Computed values

With AM05, we obtain for TiMo2CN2 in No. 156 a cell volume per atom of 10 Å3/atom.

Calculations on hafnium germanate in No. 65 (under an applied pressure of 5 GPa) with DD-r²SCANH yield a calculated band gap Eg of 4.3 eV.

With SevenNet-0 (machine-learned potential), we obtain for SrSnH6 in No. 225 (remark: without LO-TO splitting) a highest Γ-point phonon frequency of 1623 cm^-1.

With SevenNet-0+D3(BJ) (machine-learned potential), we obtain for Cd3HgMn2Te6 in No. 156 (remark: not the ground state) a bulk modulus B0 of 38 GPa.

With DFT-HSE06, we obtain for zinc telluride in No. 216 a calculated band gap Eg of 2.3 eV. As measured, ZnTe (F-43m) has a band gap of 2.26 eV (298 K).

Calculations on BaHfSb2O8 in No. 12 with DFT-PBEsol (remark: doubtful) yield a direction-averaged hole mass mh (harmonic mean) of 3.348 m_e.

With DFT-PBEsol, we obtain for Ga3AlPAs3 in No. 160 (-1.2% isotropic strain within the (11-20) plane) (remark: without LO-TO splitting) a highest Γ-point phonon frequency of 385 cm^-1.

Calculations on CdGaSbS in R3m (-0.8% biaxial strain in the (11-20) plane) with MS-PBEl yield a total energy per atom referenced to zero strain of 1.286 meV/atom and an average in-plane stress (tensile positive) of -0.851 GPa.